r2SCAN predicts that NdMgPt(0001) surface (P-62m) (top layer Nd3Pt, then Mg3Pt2) has a work function of 3.00 eV.
r2SCAN gives the (100) surface of LiSCN (Pnma) (ending in S over C, from the bulk band edges) an electron affinity (EA) of 2.12 eV.
r2SCAN+rVV10 gives a neutral missing Fr atom in Fr3Bi2Cl9 (P-3m1) (Wyckoff 1a, (x, y, z) = (0, 0, 0), Fr-rich chemical potentials) a formation enthalpy of 5.39 eV.
r2SCAN+rVV10 on a learned potential's paths gives v(Se) migration in rhombohedral Bi2Se3 (R-3m) (ion charge: -2, path: the easiest) a migration energy of 1.12 eV.
r2SCAN predicts that CuBe2GaS4(110) surface (I-42m) (top layer CuGaS2, then Be2S2, from the bulk band edges) has an ionization energy of 5.54 eV.
HSE06 predicts that interstitial Fe (Fe(i)) diffusion in polar orthorhombic HfO2 (Pca21) (3+ charge state, unpaired electrons: 1) (remark: If the spin changes on the way, to 5 unpaired electrons, the barrier in r2SCAN could be as low as 2.20 eV; If the spin changes on the way, to 5 unpaired electrons, the barrier in HSE06 could be as low as 2.04 eV; If the spin changes on the way, to 3 unpaired electrons, the barrier in r2SCAN in the smaller cell could be as low as 2.30 eV) has an E_mig along [0 0 1] of 3.30 eV.
DD-RSH-CAM gives a missing F atom in SrY2F8 (C2/m) (Wyckoff 8j, x = 0.19, y = 0.14, z = 0.57) (remark: further charges may be stable) a (1+/0) CTL above the VBM of 10.39 eV, a (1+/0) CTL below the CBM of 2.66 eV, a (0/1-) CTL above the VBM of 10.89 eV and a (0/1-) CTL below the CBM of 2.17 eV.
r2SCAN with HSE06 band edges predicts that a N substitutional on O in MgTi2O2(PO4)2 (P21/c) (4e site (0.26, 0.51, 0.18)) has a ZPL position for electron capture by a center of charge 0 of 2.74 eV, a relaxation energy for electron capture in charge state 0 of 1.32 eV, an average vibrational quantum for electron capture by a centre of charge 0 of 79 meV, a lower limit of the Huang-Rhys parameter for electron capture at q = 0 of 16.6, a configuration-coordinate crossing-point barrier for electron capture by the 0 charge state of 0.39 eV and a peak emission energy Eem for electron capture at charge 0 (if radiative) of 1.43 eV.
r2SCAN+rVV10 gives Co at infinite dilution in moncheite (PtTe2) (remark: it replaces Pt) a solution energy at the solubility limit of 0.00 eV and a volume change ΔV of -4.3 Å³ per solute atom.
r2SCAN+rVV10 gives PbSnTe2(10-11) surface (R-3m) (top layer a half layer of Sn, then Te, from the bulk band edges) an ionization energy of 4.39 eV.
r2SCAN gives MgNi2O4 (I41/amd) a volume per atom of 9.9 A^3/atom.
r2SCAN+U+rVV10 predicts that β-K2SO4-type Rb2CoCl4(101) surface (top layer 2 Cl, then Rb, from the bulk band edges) has an ionization energy of 6.37 eV.